LAK on r2SCAN geometries gives an In atom (bonded to 5 O; to 6 O without the defect; 2.27 Å from the defect) at an O vacancy (charge +2; the missing O was bonded to 2 In and 1 Ga; nearest metals Ga at 2.1 Å, In at 2.2 Å, In at 2.3 Å, In at 3.1 Å and Zn at 3.4 Å) in amorphous oxide with a metal composition of In:Ga:Zn = 3:1:1 (remark: such values missed their lab check, which had only other elements; a learned potential made the glass) a quadrupole coupling C_Q of ¹¹⁵In of -193 MHz.

r²SCAN predicts that an In atom (bonded to 6 O; 2.86 Å from the defect) at interstitial H (charge -1; as a hydroxyl; nearest metals In at 2.6 Å, Ga at 2.8 Å, In at 2.9 Å, Ga at 3.0 Å and In at 3.1 Å) in amorphous oxide with a metal composition of In:Ga:Zn = 2:3:1 (remark: such values missed their lab check, which had only other elements; a learned potential made the glass; metals trap two of the electrons, and in HSE06 such forms are almost never as stable as charge +1; includes a lasting rearrangement of the glass) has a quadrupole coupling C_Q of ¹¹⁵In of 232 MHz and a field-gradient asymmetry η of 0.60.

r2SCAN with semicore states predicts that an In atom (bonded to 6 O at 2.18 to 2.39 Å) in amorphous InGaO_x (In/Ga = 3/1) (defect-free quenched configuration #5) (remark: such values missed their lab check, which had only other elements; a learned potential made the glass) has a quadrupole coupling C_Q of ¹¹⁵In of 189 MHz.

HSE06 on r2SCAN geometries gives an In atom (with a share of the trapped electrons; neighbours O at 2.12, 2.19, 2.23 and 2.30 Å; nearest metal In at 2.84 Å; 4.78 Å from the defect) at an O vacancy holding one H (charge -1; as H on metal; the missing O was bonded to 4 In; nearest metals In at 2.0 Å, In at 2.2 Å, In at 2.3 Å, In at 2.6 Å and Zn at 3.5 Å) in amorphous InZnO_x (In/Zn = 2/1) (remark: such values missed their lab check, which had only other elements; a learned potential made the glass; it may ionize in a larger cell; metals trap two of the electrons, and in HSE06 such forms are almost never as stable as charge +1) a quadrupole coupling C_Q of ¹¹⁵In of -225 MHz and a field-gradient asymmetry η of 0.08.

LAK on r2SCAN geometries gives an In atom (bonded to 6 O; 3.59 Å from the defect) at interstitial H (charge -1; as H on metal; nearest metals In at 1.8 Å, In at 2.1 Å, Zn at 3.0 Å, In at 3.1 Å and In at 3.4 Å) in amorphous In-Ga-Zn oxide (In:Ga:Zn = 4:1:1) (remark: such values missed their lab check, which had only other elements; a learned potential made the glass; usually not the lowest form at this charge) a quadrupole coupling C_Q of ¹¹⁵In of -198 MHz.

LAK on r2SCAN geometries gives an In atom (bonded to 6 O; 3.50 Å from the defect) at an O vacancy holding two H (charge 0; as two H on metals; the missing O was bonded to 1 In and 2 Ga; nearest metals Ga at 2.0 Å, Ga at 2.1 Å, In at 2.4 Å, In at 2.9 Å and Ga at 3.6 Å) in amorphous InGaO_x (In/Ga = 2/1) (remark: such values missed their lab check, which had only other elements; a learned potential made the glass) a quadrupole coupling C_Q of ¹¹⁵In of -226 MHz.

LAK on r2SCAN geometries predicts that an In atom (bonded to 5 O; 2.61 Å from the defect) at interstitial H (charge -1; as a hydroxyl; nearest metals In at 2.6 Å, In at 2.6 Å, In at 2.7 Å, In at 2.8 Å and In at 3.1 Å) in amorphous In-Ga-Zn oxide (In:Ga:Zn = 10:1:1) (remark: such values missed their lab check, which had only other elements; a learned potential made the glass; it may ionize in a larger cell; metals trap two of the electrons, and in HSE06 such forms are almost never as stable as charge +1) has a quadrupole coupling C_Q of ¹¹⁵In of -194 MHz.

r²SCAN predicts that an In atom (bonded to 5 O; to 6 O without the defect; 2.25 Å from the defect) at an O vacancy (charge +2; the missing O was bonded to 3 In and 1 Ga; nearest metals In at 2.0 Å, In at 2.2 Å, Ga at 2.4 Å, In at 2.8 Å and Zn at 3.6 Å) in a-InGaZnO<sub>4</sub> at a low density of 4.75 g/cm³ (remark: such values missed their lab check, which had only other elements; a learned potential made the glass; includes a lasting rearrangement of the glass) has a quadrupole coupling C_Q of ¹¹⁵In of -110 MHz and a field-gradient asymmetry η of 0.46.

LAK on r2SCAN geometries gives an In atom (bonded to 5 O at 2.05 to 2.20 Å) in amorphous In-Zn oxide (In:Zn = 5:1) (defect-free, quenched sample 5) (remark: such values missed their lab check, which had only other elements; a learned potential made the glass) a quadrupole coupling C_Q of ¹¹⁵In of 331 MHz.

r²SCAN predicts that an In atom (bonded to 6 O; 2.40 Å from the defect) at interstitial H (charge +1; as a hydroxyl; nearest metals In at 2.4 Å, In at 2.4 Å, In at 2.5 Å, In at 2.7 Å and In at 3.5 Å) in amorphous In<sub>2</sub>O<sub>3</sub> (remark: such values missed their lab check, which had only other elements; a learned potential made the glass; the structure isn't a minimum in HSE06) has a quadrupole coupling C_Q of ¹¹⁵In of 232 MHz and a field-gradient asymmetry η of 0.55.

HSE06 on r2SCAN geometries predicts that an In atom (bonded to 6 O; 2.95 Å from the defect) at interstitial H (charge +1; as a hydroxyl; nearest metals Zn at 2.5 Å, Zn at 2.5 Å, In at 2.7 Å, In at 3.0 Å and In at 3.0 Å) in amorphous InZnO_x (In/Zn = 1/1) (remark: such values missed their lab check, which had only other elements; a learned potential made the glass) has a quadrupole coupling C_Q of ¹¹⁵In of -183 MHz.

r²SCAN gives an In atom (bonded to 5 O; 3.94 Å from the defect) at interstitial H (charge +1; as a hydroxyl; nearest metals Ga at 2.3 Å, Ga at 2.4 Å, In at 2.8 Å, Ga at 3.0 Å and Ga at 3.0 Å) in amorphous InGaO_x (In/Ga = 1/2) (remark: such values missed their lab check, which had only other elements; a learned potential made the glass; the sign means little, as η is near 1) a quadrupole coupling C_Q of ¹¹⁵In of -263 MHz and a field-gradient asymmetry η of 0.97.

HSE06 on r2SCAN geometries predicts that an In atom (bonded to 6 O; 3.82 Å from the defect) at an O vacancy holding one H (charge -1; as H on metal; the missing O was bonded to 1 In and 2 Ga; nearest metals Ga at 1.7 Å, In at 1.9 Å, Ga at 2.1 Å, Ga at 3.1 Å and Ga at 3.6 Å) in amorphous InGaO_x (In/Ga = 1/5) (remark: such values missed their lab check, which had only other elements; a learned potential made the glass; metals trap two of the electrons, and in HSE06 such forms are almost never as stable as charge +1; the sign means little, as η is near 1) has a quadrupole coupling C_Q of ¹¹⁵In of -197 MHz.

r²SCAN gives an In atom (bonded to 5 O; 2.81 Å from the defect) at an O vacancy holding two H (charge 0; as two H on metals; the missing O was bonded to 3 In and 1 Zn; nearest metals Zn at 2.3 Å, In at 2.3 Å, In at 2.4 Å, In at 2.5 Å and In at 3.0 Å) in amorphous In-Ga-Zn oxide (In:Ga:Zn = 1:3:6) (remark: such values missed their lab check, which had only other elements; a learned potential made the glass) a quadrupole coupling C_Q of ¹¹⁵In of -157 MHz and a field-gradient asymmetry η of 0.23.

LAK on r2SCAN geometries predicts that an In atom (bonded to 5 O at 2.11 to 2.15 Å) in amorphous oxide with a metal composition of In:Ga:Zn = 3:2:1 (defect-free quenched configuration #3) (remark: such values missed their lab check, which had only other elements; a learned potential made the glass) has a quadrupole coupling C_Q of ¹¹⁵In of -158 MHz.

LAK on r2SCAN geometries gives an In atom (bonded to 6 O at 2.13 to 2.29 Å) in amorphous oxide with a metal composition of In:Ga:Zn = 1:1:2 (defect-free quenched configuration #8) (remark: such values missed their lab check, which had only other elements; a learned potential made the glass) a quadrupole coupling C_Q of ¹¹⁵In of 137 MHz.

LAK on r2SCAN geometries predicts that an In atom (bonded to 5 O; 3.42 Å from the defect) at interstitial H (charge +1; as a hydroxyl; nearest metals In at 2.5 Å, In at 2.6 Å, In at 2.7 Å, Ga at 2.7 Å and Zn at 3.0 Å) in amorphous In-Ga-Zn oxide (In:Ga:Zn = 5:1:6) (remark: such values missed their lab check, which had only other elements; a learned potential made the glass) has a quadrupole coupling C_Q of ¹¹⁵In of -136 MHz.

r²SCAN gives an In atom (bonded to 6 O; 3.28 Å from the defect) at an O vacancy holding one H (charge +1; as H on metal; the missing O was bonded to 1 In, 1 Ga and 2 Zn; nearest metals Zn at 1.9 Å, Zn at 1.9 Å, In at 2.2 Å, Ga at 2.5 Å and Ga at 3.6 Å) in amorphous oxide with a metal composition of In:Ga:Zn = 1:4:1 (remark: such values missed their lab check, which had only other elements; a learned potential made the glass; the sign means little, as η is near 1) a quadrupole coupling C_Q of ¹¹⁵In of 257 MHz and a field-gradient asymmetry η of 0.91.

LAK on r2SCAN geometries gives an In atom (bonded to 6 O; 3.94 Å from the defect) at interstitial H (charge -1; as a hydroxyl; nearest metals Zn at 2.5 Å, Zn at 2.6 Å, Zn at 2.6 Å, Ga at 2.7 Å and In at 2.7 Å) in amorphous oxide with a metal composition of In:Ga:Zn = 2:1:3 (remark: such values missed their lab check, which had only other elements; a learned potential made the glass; it may ionize in a larger cell; metals trap two of the electrons, and in HSE06 such forms are almost never as stable as charge +1) a quadrupole coupling C_Q of ¹¹⁵In of -213 MHz.

HSE06 on r2SCAN geometries predicts that an In atom (with a share of the trapped electrons; neighbours O at 2.21, 2.24 and 2.31 Å; nearest metal Zn at 2.84 Å; 2.73 Å from the defect) at interstitial H (charge -1; as a hydroxyl; nearest metals Zn at 2.3 Å, Zn at 2.4 Å, Zn at 2.4 Å, In at 2.7 Å and Zn at 2.8 Å) in amorphous In-Zn oxide (In:Zn = 1:3) (remark: such values missed their lab check, which had only other elements; a learned potential made the glass; it may ionize in a larger cell; metals trap two of the electrons, and in HSE06 such forms are almost never as stable as charge +1; includes a lasting rearrangement of the glass) has a quadrupole coupling C_Q of ¹¹⁵In of 338 MHz and a field-gradient asymmetry η of 0.51.

LAK on r2SCAN geometries predicts that an In atom (bonded to 6 O at 2.10 to 2.24 Å) in amorphous InGaO_x (In/Ga = 1/1) (defect-free quenched configuration #6) (remark: such values missed their lab check, which had only other elements; a learned potential made the glass) has a quadrupole coupling C_Q of ¹¹⁵In of 96 MHz.

r²SCAN predicts that an In atom (with a share of the trapped electrons; neighbours O at 2.09, 2.09, 2.10 and 2.20 Å; nearest metal In at 2.79 Å; 5.31 Å from the defect) at interstitial H (charge -1; as a hydroxyl; nearest metals Zn at 2.3 Å, Zn at 2.4 Å, In at 2.8 Å, Zn at 3.0 Å and In at 3.0 Å) in amorphous In-Zn oxide (In:Zn = 1:2) (remark: such values missed their lab check, which had only other elements; a learned potential made the glass; it may ionize in a larger cell; metals trap two of the electrons, and in HSE06 such forms are almost never as stable as charge +1) has a quadrupole coupling C_Q of ¹¹⁵In of 308 MHz and a field-gradient asymmetry η of 0.33.

LAK on r2SCAN geometries gives an In atom (with a share of the trapped electrons; neighbours O at 2.10, 2.12, 2.26 and 2.57 Å; nearest metal Ga at 2.72 Å; 1.48 Å from the defect) at an O vacancy with one H 3.3 Å away (charge -1; as H on metal; the missing O was bonded to 2 Ga and 1 Zn; the metals nearest to the vacant site are In at 1.5 Å, Ga at 1.8 Å, Zn at 2.1 Å, In at 3.2 Å and Ga at 3.3 Å) in amorphous In-Ga-Zn oxide (In:Ga:Zn = 1:2:1) (remark: such values missed their lab check, which had only other elements; a learned potential made the glass; metals trap two of the electrons, and in HSE06 such forms are almost never as stable as charge +1) a quadrupole coupling C_Q of ¹¹⁵In of -356 MHz and a field-gradient asymmetry η of 0.60.

HSE06 on r2SCAN geometries predicts that an In atom (bonded to 5 O; 2.76 Å from the defect) at interstitial H (charge -1; as a hydroxyl; nearest metals Zn at 2.6 Å, In at 2.8 Å, Ga at 2.8 Å, In at 2.8 Å and Zn at 2.9 Å) in amorphous In-Ga-Zn oxide (In:Ga:Zn = 3:1:2) (remark: such values missed their lab check, which had only other elements; a learned potential made the glass; it may ionize in a larger cell; metals trap two of the electrons, and in HSE06 such forms are almost never as stable as charge +1) has a quadrupole coupling C_Q of ¹¹⁵In of -131 MHz.